Calculated properties

crystal	symmetry	functional	result
Pb2AgPdCa	I-4m2	HSE06	average DOS within approximately ±0.2 eV of the Fermi level 0.386 states/eV per atom
C6H6AlIO2	P-1	rVV10	arithmetic mean of the Voigt and Reuss shear moduli 7.17 GPa; E_Hill 18.11 GPa; ν (Hill average) 0.263